Computed values

- Cl interstitial in amorphous In-Ga-Zn-O (In:Ga:Zn = 1:3:6), at a site where it rests at charge -1 as a chloride ion, with Cl bonded to In at 2.46 Å, Zn at 2.50 Å, Zn at 2.53 Å, Zn at 2.73 Å, Fermi level at the conduction band minimum, against ½Cl2: DD-PBE0 (remark: a learned potential made the glass; not checked against measurements; one site in one model) formation energy in charge state -1 -1.92 eV
- nitrogen incorporated in place of oxygen in an amorphous oxide of In, Ga and Zn in the atomic ratio 3:2:1, at an O site originally bonded to Ga at 1.87 Å, Zn at 2.04 Å, Zn at 2.09 Å, In at 2.10 Å, Fermi level at the conduction band minimum, against ½N2 and ½O2: DD-PBE0 (remark: a learned potential made the glass; not checked against measurements, and a related check on crystals missed; a single hole may be bound too weakly; one site in one model) formation energy in charge state 0 5.15 eV
- CH2CH adsorbed on Mo(110) with an O precoverage of 8.0 nm⁻², 1.12 nm² cell: r²SCAN+rVV10//rev-vdW-DF2 (remark: the same calculation in rev-vdW-DF2 missed its lab check on clean surfaces; the layer rearranges into a higher form than its reference, and a lower one may exist) ΔEf [CH4(g)/H2(g) reference] 1.76 eV
- nitrogen incorporated in place of oxygen in an amorphous oxide of In, Ga and Zn in the atomic ratio 2:2:1, at an O site originally bonded to In at 2.04 Å, In at 2.06 Å, In at 2.07 Å, Fermi level at the conduction band minimum, against ½N2 and ½O2: DFT (r2SCAN) (remark: a learned potential made the glass; not checked against measurements, and a related check on crystals missed; one site in one model) formation energy in charge state +1 5.89 eV, formation energy in charge state -1 4.02 eV
- NH2NH on (111)-oriented iridium with a preadsorbed MeCp density of 1.2 × 10¹⁴ cm⁻², 1.61 nm² cell: optB88-vdW//rev-vdW-DF2 (remark: the same calculation in rev-vdW-DF2 missed its lab check on clean surfaces) ΔEf [NH3(g)/H2(g) reference] 0.73 eV
- amorphous indium zinc oxide (1:1 In:Zn) with one O replaced by N, at an O site originally bonded to Zn at 1.97 Å, Zn at 1.98 Å, Zn at 2.02 Å, In at 2.21 Å, Fermi level at the conduction band minimum, against ½N2 and ½O2: hybrid DFT (HSE06) (remark: a learned potential made the glass; not checked against measurements, and a related check on crystals missed; one site in one model) formation energy in charge state +1 5.27 eV, formation energy in charge state -1 4.13 eV
- CF2CCHC(CF2)O adsorbed on θ-CuAl2(001) with Al termination: rev-vdW-DF2 (remark: this method missed its lab check; some starts fell apart, so it may be short-lived) formation energy relative to H2O(g), CH4(g), HF(g) and H2(g) 7.35 eV
- cyclo[C(CHC)CH(O)CHCCHCH](ads) on Ru(10-11): r²SCAN+rVV10//rev-vdW-DF2 (remark: the same calculation in rev-vdW-DF2 missed its lab check) formation energy (gas-phase references: CH4, H2O, H2) 7.71 eV
- interstitial Cl in amorphous InGaZnO4 of low density (5.24 g/cm³), at a site where it rests at charge -1 as a chloride ion, with Cl bonded to Zn at 2.31 Å, Zn at 2.53 Å, Fermi level at the conduction band minimum, against ½Cl2: DFT (r2SCAN) (remark: a learned potential made the glass; not checked against measurements; one site in one model) formation energy in charge state -1 -1.87 eV
- C2 surface species on an Al3Ti(110) slab with aluminum termination: optB88-vdW//rev-vdW-DF2 (remark: the same calculation in rev-vdW-DF2 missed its lab check) ΔEf [CH4(g)/H2(g) reference] 3.49 eV
- amorphous In-Zn-O (In:Zn = 1:3) containing one interstitial N2 molecule, at a site beside a void where it rests at charge 0 as an N2 molecule, with N bonded to no metal, and N bonded to no metal, Fermi level at the conduction band minimum, against N2 gas: hybrid DFT (HSE06) (remark: a learned potential made the glass; not checked against measurements; without dispersion; one site in one model) formation energy in charge state 0 1.72 eV
- SiH adsorbed on the Si-terminated HfSi(210) surface (b < c < a): r²SCAN+rVV10//rev-vdW-DF2 (remark: the same calculation in rev-vdW-DF2 missed its lab check) ΔEf [SiH4(g)/H2(g) reference] -0.10 eV
- CH3C(C)O surface species on a RuAl(100) slab with aluminum termination: optB88-vdW//rev-vdW-DF2 (remark: the same calculation in rev-vdW-DF2 missed its lab check) formation energy (gas-phase references: CH4, H2O, H2) 2.21 eV
- SiHF2 adsorbed on Rh(111): RPBE//rev-vdW-DF2 (remark: the same calculation in rev-vdW-DF2 missed its lab check) formation energy (gas-phase references: HF, SiH4, H2) -2.78 eV
- interstitial H near the a-HfO2/a-InGaZnO4 interface, 1.9 Å into the amorphous InGaZnO4 from interface 1, bonded to 1 O at charge +1, bonded to 1 O at charge -1, Fermi level at the VBM of amorphous InGaZnO4, against H2 molecules: HISS (remark: one site in one model; its depth differs with its charge; not checked against measurements) defect formation energy in charge state +1 -3.97 eV
- F on O's site in amorphous In-Zn oxide (In:Zn = 5:1), at an O site originally bonded to In at 2.08 Å, In at 2.17 Å, In at 2.28 Å, In at 2.29 Å, Fermi level at the conduction band minimum, against ½F2 and ½O2: HSE06 (relaxed in HSE06) (remark: a learned potential made the glass; not checked against measurements; one site in one model; in a larger cell the conduction band may take its electrons) formation energy in charge state -1 -0.24 eV
- cyclo[CH(Si)CHCHCHCH]/TaSi2(10-12) adsorption system (Si-terminated surface): RPBE//rev-vdW-DF2 (remark: the same calculation in rev-vdW-DF2 missed its lab check) formation energy (gas-phase references: SiH4, CH4, H2) 6.27 eV
- SiHF adsorbed on Si-terminated C54-TiSi2(111) precovered with 17.6 Si per nm², 1.36 nm² cell: RPBE//rev-vdW-DF2 (remark: the same calculation in rev-vdW-DF2 missed its lab check on clean surfaces; the surface itself rearranges; the layer rearranges into a lower form than its reference; the layer has a lower arrangement that the search missed; the search may have missed a lower arrangement of the layer) formation energy (gas-phase references: HF, SiH4, H2) -1.71 eV, adsorption energy difference from the bare surface (positive if weaker) -0.62 eV
- Si-terminated MoSi2(10-11) slab (hexagonal bulk structure) with CHCHCH adsorbed: rev-vdW-DF2 (remark: this method missed its lab check) ΔEf [CH4(g)/H2(g) reference] 2.33 eV
- V_O defect in the interface region of Al2O3 on Al0.25Ga0.75N(0001), 1.1 Å into the amorphous Al2O3 from interface 1, the Ga face, (0001), of Al0.25Ga0.75N against Al2O3, at a site bonded to 2 Al + 1 Ga, Fermi level at the VBM of Al0.25Ga0.75N, against O2 molecules: HISS (remark: one site in one model; a lower structure may be missing; not checked against measurements) defect formation energy in charge state +2 -0.45 eV
- Mo2N(001) slab (β phase, Mo/N termination) with MoON adsorbed: optB88-vdW//rev-vdW-DF2 (remark: the same calculation in rev-vdW-DF2 missed its lab check) ΔEf [Mo(s), NH3(g), H2O(g), H2(g) reference] -0.62 eV
- CHCHCHC adsorbed on Al/Rh-terminated RhAl(110): optB88-vdW//rev-vdW-DF2 (remark: the same calculation in rev-vdW-DF2 missed its lab check) ΔEf [CH4(g)/H2(g) reference] 5.32 eV
- O interstitial in amorphous In-Ga-Zn-O (In:Ga:Zn = 1:2:1), mean over sites, Fermi level at the conduction band minimum, against ½O2: hybrid DFT (HSE06) (remark: a learned potential made the glass; not checked against measurements, and a related check on crystals missed) formation energy in charge state 0 0.95 eV, formation energy in charge state -2 -1.33 eV
- F on O's site in amorphous In-Ga oxide (In:Ga = 3:1), at an O site originally bonded to Ga at 1.84 Å, Ga at 1.98 Å, In at 2.24 Å, In at 2.43 Å, Fermi level at the conduction band minimum, against ½F2 and ½O2: hybrid DFT (HSE06) (remark: a learned potential made the glass; not checked against measurements; one site in one model) formation energy in charge state +1 -0.99 eV, formation energy in charge state -1 1.79 eV
- F interstitial in amorphous In-Ga-Zn-O (In:Ga:Zn = 3:1:2), at a site where it rests at charge -1 as a fluoride ion, with F bonded to In at 2.26 Å, In at 2.27 Å, In at 2.48 Å, Fermi level at the conduction band minimum, against ½F2: DFT (r2SCAN) (remark: a learned potential made the glass; not checked against measurements; one site in one model; includes a lasting rearrangement of the glass) formation energy in charge state -1 -2.84 eV
- CN adsorbate on the Co/Si-terminated CoSi2(110) facet: rev-vdW-DF2 (remark: this method missed its lab check) formation energy (gas-phase references: CH4, NH3, H2) 2.38 eV
- amorphous indium gallium oxide (1:5 In:Ga) with one O replaced by F, at an O site originally bonded to Ga at 1.85 Å, Ga at 1.85 Å, Ga at 1.89 Å, Fermi level at the conduction band minimum, against ½F2 and ½O2: DD-PBE0 (remark: a learned potential made the glass; not checked against measurements; one site in one model) formation energy in charge state +1 0.64 eV
- atomic Ni adsorbed on Al/Ni-terminated NiAl(110) precovered with 7.5 Al(CH3) per nm², 0.94 nm² cell: r²SCAN+rVV10//rev-vdW-DF2 (remark: the same calculation in rev-vdW-DF2 missed its lab check on clean surfaces) ΔE_form vs. Ni(s) -0.39 eV, adsorption energy difference from the bare surface (positive if weaker) -1.59 eV
- SiN(C(CH3)(NCH3))(CH3) adsorbed on Sc/Si-terminated ScSi(010) (axes c < a < b): RPBE//rev-vdW-DF2 (remark: the same calculation in rev-vdW-DF2 missed its lab check; the program warned about an electronic state) formation energy relative to CH4(g), NH3(g), SiH4(g) and H2(g) 4.60 eV
- CH3C(N)NH adsorbate on the Al/Co-terminated CoAl(110) facet: optB88-vdW//rev-vdW-DF2 (remark: the same calculation in rev-vdW-DF2 missed its lab check) formation energy (gas-phase references: CH4, NH3, H2) 1.22 eV
- +2 charged peroxide defect (self-trapped holes) in amorphous indium gallium zinc oxide (In:Ga:Zn = 5:1:6), on atoms within a few Å of an O site at the top of the valence band, originally bonded to Zn at 1.96 Å, Zn at 1.98 Å, Zn at 2.00 Å, In at 2.15 Å, Fermi level at the conduction band minimum, against the perfect film: DFT (r2SCAN) (remark: a learned potential made the glass; not checked against measurements, and a related check on crystals missed; one site in one model; the holes would rather be in the valence band) formation energy in charge state +2 2.51 eV
- Ta(HF)(NH)F2 adsorbed on the N termination of epsilon-TaN(10-11): r²SCAN+rVV10//rev-vdW-DF2 (remark: the same calculation in rev-vdW-DF2 missed its lab check; some starts fell apart, so it may be short-lived) ΔEf [Ta(s), HF(g), NH3(g), H2(g) reference] -6.32 eV